First-principles data

An O atom (bonded to 2 In and 1 Zn at 1.92 to 2.11 Å) in amorphous mixed oxide of indium, gallium and zinc in the atomic proportions 2:1:1 (defect-free, quenched sample 4) was studied in HSE06 on r²SCAN geometries (remark: such values missed their lab check; a learned potential made the glass), where its ¹⁷O NMR quadrupolar coupling parameter C_Q equals 4.24 MHz. An O atom (bonded to 2 Ga and 1 Zn; 3.37 Å from the defect) at an O vacancy holding one H (charge +1; as H on metal; the missing O was bonded to 1 Ga and 3 Zn; nearest metals Ga at 1.8 Å, Zn at 1.9 Å, Zn at 2.9 Å, Zn at 3.1 Å and Ga at 3.3 Å) in amorphous InGaZnO4 (cooled at 3 K/ps) was studied in r²SCAN (remark: such values missed their lab check; a learned potential made the glass; includes a lasting rearrangement of the glass), where its ¹⁷O NMR quadrupolar coupling parameter C_Q equals 4.60 MHz and its ηQ equals 0.17. Within LAK on r²SCAN geometries, an O atom (bonded to 4 In at 2.17 to 2.33 Å) in amorphous mixed oxide of indium, gallium and zinc in the atomic proportions 10:1:1 (defect-free, quenched sample 1) (remark: such values missed their lab check; a learned potential made the glass) is found to have a ¹⁷O NMR quadrupolar coupling parameter C_Q of -2.65 MHz. Within r²SCAN, an O atom (bonded to 1 In, 1 Ga and 1 Zn; 3.23 Å from the defect) at interstitial H (charge +1; as a hydroxyl; nearest metals Ga at 2.4 Å, Zn at 2.5 Å, Ga at 3.1 Å, In at 3.2 Å and Zn at 3.7 Å) in amorphous mixed oxide of indium, gallium and zinc in the atomic proportions 3:2:1 (remark: such values missed their lab check; a learned potential made the glass) is found to have a ¹⁷O NMR quadrupolar coupling parameter C_Q of -3.25 MHz and a ηQ of 0.60.